Calculated properties

At the PBEsol level, InCuLa4 in P4/mmm shows an arithmetic mean of the Voigt and Reuss shear moduli of 10.02 GPa, a polycrystalline Young's modulus (Hill) of 26.46 GPa, an elastic tensor component C11 of 59.97 GPa, an elastic tensor component C12 of 27.39 GPa, an elastic tensor component C13 of 28.83 GPa and an elastic tensor component C33 of 21.55 GPa.

According to PBEsol, fluorite-type LuH2 in Fm-3m (+4.5% shear strain between [001] and [110]) has a mean density of states in a window of roughly ±0.2 eV centred on EF of 0.193 states/eV per atom, an average electron speed at the Fermi level of 7.173 10⁵ m/s, a direction-averaged Drude plasma frequency of 5.125 eV, a (ρλ)_avg over directions of 13.73 10⁻¹⁶ Ω m², an E_strain of 5.060 meV/atom and a τ of 3.566 GPa.

At the rVV10 level, SnAl2CdO6 in P-3m1 shows an E_f of -2.18 eV atom⁻¹.

According to MS0, Zn4BeMgS6 in P3m1 has a calculated bandgap of 3.11 eV.

At the r²SCAN level, In4AlP4Sb in R3m shows a CBM effective mass of 0.08 mₑ.

At the vdW-DF3-opt2 level, KNa2VO4 in I-42m (remark: without LO-TO splitting) shows a highest-frequency Γ mode without LO–TO splitting of 808 cm⁻¹.

According to r²SCAN+D3(BJ), Bi4P2S3 in P-3m1 has an E_f of -0.22 eV atom⁻¹.

According to PET-OMAD-S (machine-learned potential), RhIrMo2 in P4/mmm has an ω_max(Γ) of the simulation cell of 213.8 cm⁻¹ and a mixing enthalpy with respect to P4/mmm MoIr and P4/mmm MoRh of -5.229 meV/atom.

At the PBEsol level, NiPdAg4 in Pmmm shows a bulk modulus B of 146 GPa.

According to PBEsol, dicobalt nitride in Pnnm (+5.4% shear strain between [010] and [100]) has a mean density of states in a window of roughly ±0.2 eV centred on EF of 0.879 states/eV per atom, an E_strain of 12.99 meV/atom and a τ of 8.759 GPa.

According to LDA, PtZrHfSe6 in Cm (remark: doubtful: it includes the strain energy of another functional's geometry) has an E_f of -0.97 eV atom⁻¹.

At the PET-OMat-S (machine-learned potential) level, NaCa2AgBr6 in R3 shows an E_f of -1.73 eV atom⁻¹.

At the PET-MAD-S 1.6 (machine-learned potential) level, Cd4SSe2Te in R3m (remark: without LO-TO splitting) shows a highest-frequency Γ mode without LO–TO splitting of 216 cm⁻¹.

According to TPSS, NiNbGe in F-43m has a mean density of states in a window of roughly ±0.2 eV centred on EF of 0.924 states/eV per atom and an average electron speed at the Fermi level of 3.056 10⁵ m/s.

According to PET-OMat-S (machine-learned potential), MnCuGdGe2 in I-4m2 has a bulk modulus B of 87 GPa.

At the r²SCAN+rVV10 level, AuPtSr4 in P4/mmm shows a mean density of states in a window of roughly ±0.2 eV centred on EF of 0.621 states/eV per atom.